{"compound": "bixbyite Y2O3", "system": "native oxygen interstitial (O_i), charge +1, spin 1/2, about C1 symmetry, nucleus: O with 4 Y at 2.22 to 2.33 Å, 2.94 Å from the atom with the most spin", "method": "DD-PBE0 on HSE06 geometries", "isotropic ¹⁷O hyperfine coupling a [MHz]": -3.44, "axial ¹⁷O hyperfine coupling b (A∥ = a + 2b) [MHz]": -3.28, "quadrupole coupling eQVzz/h of ¹⁷O [MHz]": -0.94, "net spin on the atom (in its Voronoi cell) [electrons]": 0.017}
{"compound": "H-covered Ge(001)-2×1, strained by +1.5% in its plane", "system": "reaction H* + H* → H2(g) (recombinative desorption) at the two atoms of one dimer (Ge-H and Ge-H), 2.64 nm² cell", "method": "transition-state theory on HSE06-D3(BJ)//r2SCAN+rVV10 with a ωB97M-V cluster correction", "remark": "r2SCAN+rVV10 missed its lab check on barriers", "log10 of the rate constant of crossing the barrier in s⁻¹ (300 °C)": -7.4, "log10 of the rate constant of crossing the barrier in s⁻¹ (400 °C)": -4.2, "log10 of the rate constant of crossing the barrier in s⁻¹ (500 °C)": -1.9}
{"compound": "the gas-phase dissociative ionization e⁻ + OsF → Os + F⁺ + 2 e⁻", "method": "ωB97M-V//ωB97X-D3(BJ)", "remark": "not checked against measurements; includes a large, rough spin-orbit shift", "thermochemical threshold energy at 0 K [eV]": 21.79}
{"compound": "zinc-blende BP", "space_group": "F-43m", "system": "Si on B's site, charge +1", "method": "HSE06 (partly with r2SCAN force constants) + T-matrix", "remark": "not checked against measurements", "resonant phonon-scattering frequency [THz]": 6.6}